| Formula | Symmetry | System | Theory | Remark | Result | expt. |
|---|---|---|---|---|---|---|
| PtS6SnZr | P3m1 | - | LAK | - | harmonic mean of the directional hole effective masses 1.434 m₀ | - |
| C3H5NTe2 | P-1 | under 4 GPa | DFT-r2SCAN | - | harmonic mean of the directional hole effective masses 0.796 m₀ | - |
| KrF3 | P21/c | - | rVV10 | doubtful | harmonic mean of the directional hole effective masses 6.047 m₀ | - |
| CuPS3 | P42/mnm | - | DFT-r2SCAN | - | harmonic mean of the directional hole effective masses 1.305 m₀ | - |
| AsP3S8Se8Tl4 | C2 | in the unit cell of In4AsP3S8Se8 | DFT-r2SCAN | - | harmonic mean of the directional hole effective masses 0.624 m₀ | - |
| C2CaN2S2 | C2/c | - | DFT-r2SCAN | doubtful | harmonic mean of the directional hole effective masses 1.240 m₀ | - |
| Cu2ZnHfS4 | I-4 | - | r2SCAN-L | doubtful | harmonic mean of the directional hole effective masses 1.710 m₀ | - |
| Li2PbGeSe4 | I-42m | - | DFT-PBEsol | - | harmonic mean of the directional hole effective masses 0.492 m₀; modulus of rigidity (Hill average) 17.27 GPa; modulus of elasticity (Hill average) 45.26 GPa; C11 71.10 GPa; C12 27.90 GPa | - |
| F5LaSr | C2/c | - | BLYP | doubtful | harmonic mean of the directional hole effective masses 2.916 m₀ | - |
| LiScSe2 | P3m1 | - | DFT-PBEsol | - | harmonic mean of the directional hole effective masses 0.368 m₀; C11 93.53 GPa; C12 27.73 GPa; C13 23.68 GPa; C33 76.55 GPa | - |
| AsF6LiRb2 | Fm-3m | -2.4% [001] uniaxial strain | DFT-r2SCAN | doubtful | harmonic mean of the directional hole effective masses 2.394 m₀ | - |
| Cl6IN | P-421m | - | rev-vdW-DF2 | doubtful | harmonic mean of the directional hole effective masses 3.250 m₀ | - |
| Se | C2/c | +0.5% (001) biaxial strain | r2SCAN+D3(BJ) | - | harmonic mean of the directional hole effective masses 1.561 m₀; strain energy Es 0.106 meV atom⁻¹; mean in-plane normal stress in the tension-positive convention 0.151 GPa | unstrained Se (trigonal, P3121): hole mass = 1.4 m_e (density-of-states) |
| C26H34N4 | P-1 | - | r2SCAN+rVV10 | - | harmonic mean of the directional hole effective masses 2.089 m₀ | - |
| Rb2HfCl4Br2 | C2/m | on the lattice of Cs2HfCl4Br2 | DFT-r2SCAN | doubtful | harmonic mean of the directional hole effective masses 3.173 m₀ | - |
| Sc2TiVO6 | R3 | - | HLE16 | not the ground state; doubtful | harmonic mean of the directional hole effective masses 6.360 m₀ | - |